First-principles data

When Si substituting for Ge in MnP-type PdGe (Pnma) (6.25% Si) is calculated with GGA-PBE, the electronic density of states near the Fermi level (within about 0.4 eV) is 0.288 states/eV per atom.

When the (11-20) surface of hexagonal diamond Si (P63/mmc) (7.7 Å film, hydrogen-capped) is calculated with PBE0@PBE, the ionization potential is 5.6 eV.